DFT results

A (11-20)-oriented surface of In3PAsSb (space group P3m1) (8.7 Å thin film) was studied in PBE+D3(BJ), where its VBM depth below vacuum equals 4.79 eV.

Within GGA-PBE, IrRu2Fe6Ni3 (space group Cmmm) (remark: doubtful: it includes the strain energy of another functional's geometry) is found to have a formation energy of 0.13 eV per atom.